Simulation summary

Formula, Space group, Case, Functional, Work function [eV]
tetragonal Hf2TiNi, P4/mmm, "(110) facet, 4.4 Å film", LDA, 3.50